Ba3Sr2Zn2Ga3Pb (P-6m2, #187) was studied in DFT-r2SCAN, where its formation energy equals -0.48 eV per atom.